DFT results

W₃MoGeSi₇ [Cm, No. 8], -1.2% biaxial strain in the (001) plane by PET-MAD-S 1.6 (machine-learned potential) => strain energy 5.655 meV/atom, mean in-plane normal stress in the tension-positive convention -5.725 GPa
Pb₃Se₂Te [C2/m, No. 12], -1% biaxial strain in the (001) plane by DFT (LDA) => strain energy 1.615 meV/atom, mean in-plane normal stress in the tension-positive convention -0.852 GPa
AgLiCl₂ [R3̄m, No. 166], +1% uniaxial strain along [0001] by MACE-MPA-0+D3(BJ) (machine-learned potential) => strain energy 0.233 meV/atom, uniaxial tensile stress (negative in compression) 0.401 GPa
YGaAl2N4 [C2/m], +1% uniaxial strain along [100] by DFT (r2SCAN) => strain energy 1.283 meV/atom, uniaxial tensile stress (negative in compression) 4.112 GPa
sodium tetrathiostannate [P4̄2₁c, No. 114], -1% uniaxial strain along [110] by PET-OMAD-S (machine-learned potential) => strain energy 0.263 meV/atom, uniaxial tensile stress (negative in compression) -0.356 GPa
AgSbSeTe [P3m1], -1% biaxial strain in the (0001) plane by DFT (PBE) => strain energy 1.285 meV/atom, mean in-plane normal stress in the tension-positive convention -0.771 GPa
GaAlN₂ [P3m1, No. 156], -1% biaxial strain in the (0001) plane by DFT (PBEsol) => strain energy 3.226 meV/atom, mean in-plane normal stress in the tension-positive convention -4.632 GPa
Zn₄S₃Se [P3m1, No. 156], -2% uniaxial strain along [11-20] by Stillinger-Weber (force field) => strain energy 2.028 meV/atom, uniaxial tensile stress (negative in compression) -1.629 GPa
WMoSe₄ [P6̄m2, No. 187], -2.25% uniaxial strain along [0001] by optB88-vdW => strain energy 1.738 meV/atom, uniaxial tensile stress (negative in compression) -1.210 GPa
antiperovskite Ca₃SbN, -2% uniaxial strain along [110] by PET-OMat-S (machine-learned potential) => strain energy 3.508 meV/atom, uniaxial tensile stress (negative in compression) -2.465 GPa
W₂MoO₉ [Cmmm, No. 65], -3% biaxial strain in the (100) plane by MACE-MPA-0 (machine-learned potential) => strain energy 39.79 meV/atom, mean in-plane normal stress in the tension-positive convention -14.41 GPa
Ga₂AlP₃ [I4̄m2, No. 119], +2% biaxial strain in the (110) plane by DFT (PBEsol) => strain energy 6.376 meV/atom, mean in-plane normal stress in the tension-positive convention 2.545 GPa
copper [Fm3̄m, No. 225], +2% uniaxial strain along [111] by PET-OMat-S (machine-learned potential) => strain energy 2.765 meV/atom, uniaxial tensile stress (negative in compression) 3.699 GPa
Co₄HfZrSi₄ [C2/m, No. 12], +2% uniaxial strain along [100] by MACE-MPA-0 (machine-learned potential) => strain energy 3.410 meV/atom, uniaxial tensile stress (negative in compression) 4.012 GPa
gallium selenide, 2D slab, +1% biaxial strain in its plane by MACE-MPA-0 (machine-learned potential) => strain energy 1.726 meV/atom, average in-plane stress σ2D (+ tensile, − compressive) 0.864 N/m
Ti₂CN [R3̄m, No. 166], +2.4% uniaxial strain along [1-100] by PET-OMat-S (machine-learned potential) => strain energy 7.259 meV/atom, uniaxial tensile stress (negative in compression) 9.790 GPa